Computed values

compound, system, method, remark, result
Pmc21 MgZnO2 doped with 1.3×10^21 cm^-3 In on Mg sites (6.25% substitution), "periodically doped ordered alloy, neutral impurities, r2SCAN cell parameters from before doping, excluding SOC", TASK on r2SCAN geometries, not checked against measurements, "unfolded spectral weight at the Fermi wave vector kF 62 %; In character of the band at the Fermi surface 22 %; band weight on replaced host atom (undoped, at FS) 0.5 %"
BAs (F-43m) with 6.25% of the B atoms replaced by Mg (2.3×10²¹ cm⁻³), "neutral dopants on a regular lattice, r2SCAN cell of the dopant-free crystal, SOC off", r2SCAN, not checked against measurements, "unfolded spectral weight at the Fermi wave vector kF 55 %; Mg character of the band at the Fermi surface 3.4 %; band weight on replaced host atom (undoped, at FS) 2.8 %"